formula	space group	theory	nearest neighbours (Mn–Pt) [Å]	nearest neighbours (Pt–Pt) [Å]	nearest neighbours (Pt–Sn) [Å]
tetragonal Sn3Pt12Mn	P4/mmm	r2SCAN	2.77	2.77	2.82